Calculations on AlGaInPTe$_{3}$ [#8] with PBEsol+D3(BJ) (remark: doubtful: it includes the strain energy of another functional's geometry) yield a mixing enthalpy with respect to Cm Ga$_{2}$AlPTe$_{3}$ and Cm In$_{2}$AlPTe$_{3}$ of 1.343 meV/atom.